{"formula": "dissociation of adsorbed CH2CCHCCH2 into adsorbed CH2CCHCCH and H on Mo(111)", "xc": "rev-vdW-DF2", "remark": "this method missed its lab check", "activation barrier relative to the adsorbed reactant [eV]": 0.34}
{"formula": "dissociation of adsorbed CH3CH2CHCH2 into adsorbed CH3CHCHCH2 and H on Ru(10-15)", "xc": "RPBE//rev-vdW-DF2", "activation barrier relative to the adsorbed reactant [eV]": 0.17, "transition-state energy relative to the gas-phase reactant [eV]": -0.72}